Simulation summary

[HSE12] tetragonal YNbO4 (space group I41/a), (001) surface, 13.6 Å film: ionization energy = 8.68 eV
[AM05] RhPCl₂, arsenic-on-phosphorus substitution in a sheet, 1 in 9 (remark: doubtful): ionization energy = 6.73 eV
[r2SCAN+rVV10] Ca₂MnBr₆, neutral calcium vacancy defect in a sheet, 27-atom cell: ionization energy = 7.06 eV
[r²SCAN] (010) KHO surface (space group P2₁/c), 3.9 Å film: ionization energy = 4.37 eV
[HSE06] (010) Pb₄O₂SBr₂ surface (space group C2/m), 4.1 Å film: ionization energy = 5.63 eV
[LDA] (101̄0) Ca₂PbBr₆ surface (space group P3̄1m), 18.9 Å film: ionization energy = 6.62 eV
[LDA] (010) Ba₂HfOS₃ surface (space group Immm), 12.4 Å film: ionization energy = 4.41 eV
[r2SCAN+rVV10] (010) Ga₃AlSeTe₅ surface (space group Cm), 4.1 Å film: ionization energy = 5.70 eV
[r²SCAN] (001) RbInPo surface (space group Cmcm), 11.0 Å film: ionization energy = 3.48 eV
[mBEEF] (001) SrHN surface (space group Cmcm), 8.1 Å film: ionization energy = 2.88 eV
[HSE12] AgCd2GaS4 (space group I-42m), (100) surface, 5.7 Å film: ionization energy = 7.02 eV
[GAM] InGaSe3 (space group P21/m), sheet, 2 layers: ionization energy = 5.89 eV